## rutile GeO$_2$ [P4$_2$/mnm, No. 136], Y on the Ge site, in the q = -1 charge state
r²SCAN results
Y displacement from the ideal lattice site: 0.00 Å